DFT results

| crystal | case | method | remark | result |
|---|---|---|---|---|
| gas-phase reaction Si(NMe2)(OH)3 → Si(NMe2)(OH)2 + OH | - | a collision-limit estimate on ωB97M(2)//PBE0-D3(BJ) | not checked against measurements | maximum possible log10 k∞ at 200 °C, k∞ in s⁻¹ -44.2; maximum possible log10 k∞ at 300 °C, k∞ in s⁻¹ -33.3; maximum possible log10 k∞ at 400 °C, k∞ in s⁻¹ -25.7 |
| gas-phase reaction PF4 → PF3 + F | - | a collision-limit estimate on CCSD(T)//PBE0-D3(BJ) | not checked against measurements | maximum possible log10 k∞ at 200 °C, k∞ in s⁻¹ -8.2; maximum possible log10 k∞ at 300 °C, k∞ in s⁻¹ -3.8; maximum possible log10 k∞ at 400 °C, k∞ in s⁻¹ -0.8 |
| gas-phase reaction [Zr(SMe)4]2 → 2 Zr(SMe)4 | - | a collision-limit estimate on PBE0-D3(BJ) | not checked against measurements | maximum possible log10 k∞ at 200 °C, k∞ in s⁻¹ 0.9; maximum possible log10 k∞ at 300 °C, k∞ in s⁻¹ 4.4; maximum possible log10 k∞ at 400 °C, k∞ in s⁻¹ 6.9 |
| gas-phase reaction BF3(py) → BF3 + pyridine | py: pyridine | a collision-limit estimate on r²SCAN-D4//PBE0-D3(BJ) | not checked against measurements | maximum possible log10 k∞ at 200 °C, k∞ in s⁻¹ 6.2; maximum possible log10 k∞ at 300 °C, k∞ in s⁻¹ 8.2; maximum possible log10 k∞ at 400 °C, k∞ in s⁻¹ 9.5 |
| gas-phase reaction SnMe3(iBu) → SnMe3 + iBu | - | a collision-limit estimate on PBE0-D3(BJ) | not checked against measurements | maximum possible log10 k∞ at 200 °C, k∞ in s⁻¹ -10.0; maximum possible log10 k∞ at 300 °C, k∞ in s⁻¹ -4.7; maximum possible log10 k∞ at 400 °C, k∞ in s⁻¹ -1.1 |
| gas-phase reaction ReCp(CO)2(PH3) → ReCp(CO)2 + PH3 | - | a collision-limit estimate on PBE0-D3(BJ) | not checked against measurements | maximum possible log10 k∞ at 200 °C, k∞ in s⁻¹ -8.8; maximum possible log10 k∞ at 300 °C, k∞ in s⁻¹ -4.1; maximum possible log10 k∞ at 400 °C, k∞ in s⁻¹ -0.9 |
| gas-phase reaction CrCl2 → CrCl + Cl | - | a collision-limit estimate on PBE0-D3(BJ) | not checked against measurements | maximum possible log10 k∞ at 200 °C, k∞ in s⁻¹ -24.5; maximum possible log10 k∞ at 300 °C, k∞ in s⁻¹ -17.5; maximum possible log10 k∞ at 400 °C, k∞ in s⁻¹ -12.5 |
| the gas-phase reaction ZnMe(NHiPr) → ZnMe + NHiPr | - | a collision-limit estimate on ωB97M-V//PBE0-D3(BJ) | not checked against measurements | maximum possible log10 k∞ at 200 °C, k∞ in s⁻¹ -17.9; maximum possible log10 k∞ at 300 °C, k∞ in s⁻¹ -11.6; maximum possible log10 k∞ at 400 °C, k∞ in s⁻¹ -7.1 |
| gas-phase reaction TaCl4(OPh) → TaCl4 + OPh | - | a collision-limit estimate on CCSD(T)//PBE0-D3(BJ) | not checked against measurements | maximum possible log10 k∞ at 200 °C, k∞ in s⁻¹ -16.3; maximum possible log10 k∞ at 300 °C, k∞ in s⁻¹ -10.0; maximum possible log10 k∞ at 400 °C, k∞ in s⁻¹ -5.7 |
| the gas-phase reaction Ru(EtCp)2 → Ru(EtCp) + EtCp | - | a collision-limit estimate on r²SCAN-D4//PBE0-D3(BJ) | not checked against measurements | maximum possible log10 k∞ at 200 °C, k∞ in s⁻¹ -40.2; maximum possible log10 k∞ at 300 °C, k∞ in s⁻¹ -29.3; maximum possible log10 k∞ at 400 °C, k∞ in s⁻¹ -21.6 |
| gas-phase reaction HfCp2(OH)2 → HfCp2(OH) + OH | - | a collision-limit estimate on r²SCAN-D4//PBE0-D3(BJ) | not checked against measurements | maximum possible log10 k∞ at 200 °C, k∞ in s⁻¹ -31.6; maximum possible log10 k∞ at 300 °C, k∞ in s⁻¹ -22.9; maximum possible log10 k∞ at 400 °C, k∞ in s⁻¹ -16.7 |
| gas-phase reaction Ca(acnac)2 → Ca(acnac) + acnac | acnac: 4-methylamino-3-penten-2-onato | a collision-limit estimate on PBE0-D3(BJ) | not checked against measurements | maximum possible log10 k∞ at 200 °C, k∞ in s⁻¹ -29.7; maximum possible log10 k∞ at 300 °C, k∞ in s⁻¹ -21.0; maximum possible log10 k∞ at 400 °C, k∞ in s⁻¹ -14.8 |
| gas-phase reaction ScCl2Br → ScCl2 + Br | - | a collision-limit estimate on PBE0-D3(BJ) | not checked against measurements | maximum possible log10 k∞ at 200 °C, k∞ in s⁻¹ -30.6; maximum possible log10 k∞ at 300 °C, k∞ in s⁻¹ -22.4; maximum possible log10 k∞ at 400 °C, k∞ in s⁻¹ -16.6 |
| the gas-phase reaction ReCp(CO)2(py) → ReCp(CO)(py) + CO | py: pyridine | a collision-limit estimate on r²SCAN-D4//PBE0-D3(BJ) | not checked against measurements; a ground state's spin is unsure | maximum possible log10 k∞ at 200 °C, k∞ in s⁻¹ -14.7; maximum possible log10 k∞ at 300 °C, k∞ in s⁻¹ -9.0; maximum possible log10 k∞ at 400 °C, k∞ in s⁻¹ -4.9 |
| gas-phase reaction Ni(CO)3(thf) → Ni(CO)3 + THF | thf: tetrahydrofuran | a collision-limit estimate on CCSD(T)//PBE0-D3(BJ) | not checked against measurements; at the collision or kT/h limit | maximum possible log10 k∞ at 400 °C, k∞ in s⁻¹ 13.1 |
| gas-phase reaction [TaH5]2 → 2 TaH5 | - | a collision-limit estimate on PBE0-D3(BJ) | not checked against measurements | maximum possible log10 k∞ at 200 °C, k∞ in s⁻¹ -15.2; maximum possible log10 k∞ at 300 °C, k∞ in s⁻¹ -9.4; maximum possible log10 k∞ at 400 °C, k∞ in s⁻¹ -5.2 |
| gas-phase reaction [InMe2Cl]2 → 2 InMe2Cl | - | a collision-limit estimate on CCSD(T)//PBE0-D3(BJ) | not checked against measurements | maximum possible log10 k∞ at 200 °C, k∞ in s⁻¹ 3.2; maximum possible log10 k∞ at 300 °C, k∞ in s⁻¹ 5.8; maximum possible log10 k∞ at 400 °C, k∞ in s⁻¹ 7.7 |
| the gas-phase reaction PCl2(NHtBu) → PCl2 + NHtBu | - | a collision-limit estimate on r²SCAN-D4//PBE0-D3(BJ) | not checked against measurements | maximum possible log10 k∞ at 200 °C, k∞ in s⁻¹ -12.8; maximum possible log10 k∞ at 300 °C, k∞ in s⁻¹ -7.1; maximum possible log10 k∞ at 400 °C, k∞ in s⁻¹ -3.1 |
| gas-phase reaction GaBr3(SMe2) → GaBr3 + Me2S | - | a collision-limit estimate on PBE0-D3(BJ) | not checked against measurements | maximum possible log10 k∞ at 200 °C, k∞ in s⁻¹ 6.0; maximum possible log10 k∞ at 300 °C, k∞ in s⁻¹ 8.1; maximum possible log10 k∞ at 400 °C, k∞ in s⁻¹ 9.6 |
| the gas-phase reaction ReO3(OEt) → ReO3 + OEt | - | a collision-limit estimate on ωB97M(2)//PBE0-D3(BJ) | not checked against measurements | maximum possible log10 k∞ at 200 °C, k∞ in s⁻¹ -25.7; maximum possible log10 k∞ at 300 °C, k∞ in s⁻¹ -17.8; maximum possible log10 k∞ at 400 °C, k∞ in s⁻¹ -12.2 |
| gas-phase reaction CI3 → CI2 + I | - | a collision-limit estimate on PBE0-D3(BJ) | not checked against measurements | maximum possible log10 k∞ at 200 °C, k∞ in s⁻¹ -5.8; maximum possible log10 k∞ at 300 °C, k∞ in s⁻¹ -2.0; maximum possible log10 k∞ at 400 °C, k∞ in s⁻¹ 0.7 |
| gas-phase reaction ZrF4(C2H4) → ZrF4 + C2H4 | - | a collision-limit estimate on r²SCAN-D4//PBE0-D3(BJ) | not checked against measurements | maximum possible log10 k∞ at 200 °C, k∞ in s⁻¹ 12.8 |
| gas-phase reaction HfHCl3 → HfCl3 + H | - | a collision-limit estimate on PBE0-D3(BJ) | not checked against measurements | maximum possible log10 k∞ at 200 °C, k∞ in s⁻¹ -17.4; maximum possible log10 k∞ at 300 °C, k∞ in s⁻¹ -11.5; maximum possible log10 k∞ at 400 °C, k∞ in s⁻¹ -7.4 |
| gas-phase reaction SiF4(py) → SiF4 + pyridine | py: pyridine | a collision-limit estimate on PBE0-D3(BJ) | not checked against measurements; at the collision or kT/h limit | maximum possible log10 k∞ at 200 °C, k∞ in s⁻¹ 13.0 |